Simulation summary

| Crystal | Case | Method | Shortest bond from adsorbate O to surface Ru [Å] |
|---|---|---|---|
| 2,2,6,6-tetramethyl-3,5-heptanedione (enol) adsorbed on bare Ru(0001) | not dissociated, surface concentration 0.63E14 cm-2 | rev-vdW-DF2 | 2.04 |